Calculated properties

4-atom In cluster on the β-Si3N4(10-10) surface terminated by 4.5 NH2 and 4.5 NH per nm², without surface reaction | rev-vdW-DF2 (remark: the same calculation in r2SCAN+rVV10 missed its lab check; may include a change of the surface itself) | heaped or upright minus flat-lying energy difference 0.47 eV